Crystal; Space group; System; lab value; Functional; Result
Ba2MgAsP; Cmc21; -; -; HSE06 with spin–orbit coupling; intrinsic S at 600 K -349 μV/K
Cs3CePu2Se6; C2/m; -; -; r2SCAN+rVV10; "5p-projected electron count per Cs site in the occupied bands 6.0; normalized first moment of the occupied Cs 5p projected density of states about the VBM -9.51 eV; 5d-projected electron count per Ce site in the occupied bands 1.7; 4f-projected electron count per Ce site in the occupied bands 1.2; normalized first moment of the occupied Ce 4f projected density of states about the VBM -0.22 eV; 6d-projected electron count per Pu site in the occupied bands 2.0"
La2Ir2Ga3; C2/m; 193Ir nuclear gamma resonance (NGR) spectrum; -; r²SCAN; "quadrupole splitting (QS) at the Ir site 3.54 mm/s; V_zz(Ir) 22.6 ×10²¹ V/m²; (V_xx − V_yy)/V_zz at the Ir site 0.30"
CoSb3 skutterudite; -; geometry optimized with r2SCAN; band gap 0.23 eV (skutterudite); G₀W₀@HSE06; calculated band gap 0.7 eV
Ba2TeSe3; Immm; -; -; HSE06 with spin–orbit coupling; intrinsic S at room temperature 0 μV/K
Ti2Fe2Zn; Immm; -; -; r²SCAN; mean spins by Hirshfeld partitioning (Fe) 1.77 μB
Y8AuSb3Te4; R-3m; -; -; r2SCAN+rVV10; "V_zz(Au) -13.9 ×10²¹ V/m²; (V_xx − V_yy)/V_zz at the Au site 0.00; absolute value of eQV_zz/h at the gold nucleus 183 MHz; frequency of the uppermost Au NQR line 91.7 MHz; (V_xx − V_yy)/V_zz at the Sb site 0.03"
CePdIn2; Cmcm; -; -; r²SCAN; "absolute value of eQV_zz/h at the indium nucleus 137 MHz; frequency of the uppermost In NQR line 22.8 MHz"
MoRu6Al5; Immm; -; -; r²SCAN; smallest eigenvalue of the unscreened plasma frequency tensor 2.92 eV
MgMnAu4; P4/mmm; -; -; r2SCAN with spin–orbit coupling; "orbital moment of Mn for c-axis magnetisation 0.011 Bohr magnetons; m_orb(Mn) for M ∥ a -0.010 Bohr magnetons"
Ta4W3Ir; Pmmm; -; -; r²SCAN; "V_zz(Ir) 24.0 ×10²¹ V/m²; (V_xx − V_yy)/V_zz at the Ir site 0.11; absolute value of eQV_zz/h at the iridium nucleus 473 MHz; frequency of the uppermost Ir NQR line 237 MHz"
Ni2In on AlGaAs2(110); -; -; -; r²SCAN; interface energy per unit area 0.72 J/m2